At the DFT (r2SCAN) level, LaAuS2 (space group Pbcm) shows a quadrupole coupling size (Au) of 554 MHz and a highest NQR line (Au) of 304 MHz. At the DFT (r2SCAN) level, CoRh2Ir (space group Cm) shows a quadrupole coupling size (Ir) of 74.9 MHz and a highest NQR line (Ir) of 38.3 MHz. According to DFT (r2SCAN), MnAuAl2 (space group P4/mmm) has a quadrupole coupling size (Au) of 173 MHz and a highest NQR line (Au) of 86.5 MHz. According to r2SCAN+rVV10, AgCuHgGeSe4 (space group I-4) has a quadrupole coupling size (Ge) of 0.791 MHz and a highest NQR line (Ge) of 0.132 MHz. According to DFT (r2SCAN), Sr8CuAu2 (space group C2/m) has a quadrupole coupling size (Au) of 136 MHz and a highest NQR line (Au) of 68.7 MHz. According to DFT (r2SCAN), LiAuSe (space group Fddd) has a quadrupole coupling size (Au) of 583 MHz and a highest NQR line (Au) of 293 MHz. At the r2SCAN+rVV10 level, CsAuTe (space group Pmma) shows a quadrupole coupling size (Au) of 591 MHz and a highest NQR line (Au) of 300 MHz. At the DFT (r2SCAN) level, Ca2Rh3IrGa4 (space group P-4m2) shows a quadrupole coupling size (Ir) of 513 MHz and a highest NQR line (Ir) of 257 MHz. According to DFT (r2SCAN), BaIrAgIn2 (space group P4/mmm) has a quadrupole coupling size (Ir) of 61.2 MHz and a highest NQR line (Ir) of 30.6 MHz. At the DFT (r2SCAN) level, Hf2AuC (space group P6_3/mmc) shows a quadrupole coupling size (Au) of 570 MHz, a highest NQR line (Au) of 285 MHz and a field gradient Vzz (C) of 0.05 ×10²¹ V/m². At the r2SCAN+rVV10 level, CsAuTiSe3 (space group C2/m) shows a quadrupole coupling size (Au) of 654 MHz and a highest NQR line (Au) of 331 MHz. At the r2SCAN+rVV10 level, Rb3Na2AuP2 (space group P6_3/mmc) shows a quadrupole coupling size (Au) of 897 MHz and a highest NQR line (Au) of 448 MHz. At the DFT (r2SCAN) level, LiCm2IrO6 (space group P2_1/c) shows a quadrupole coupling size (Ir) of 365 MHz and a highest NQR line (Ir) of 188 MHz. At the DFT (r2SCAN) level, CsAuI4O12 (space group P-1) shows a quadrupole coupling size (Au) of 52.1 MHz and a highest NQR line (Au) of 27.7 MHz. At the r2SCAN+rVV10 level, RbHg2AuCl8 (space group P-1) shows a quadrupole coupling size (Hg) of 504 MHz, a highest NQR line (Hg) of 253 MHz, a field gradient Vzz (Au) of -7.86 ×10²¹ V/m², a field gradient's asymmetry (Au) of 0.26, a quadrupole coupling size (Au) of 104 MHz and a highest NQR line (Au) of 52.5 MHz. At the DFT (r2SCAN) level, BaAuGa3 (space group Cmcm) shows a quadrupole coupling size (Au) of 200 MHz and a highest NQR line (Au) of 101 MHz.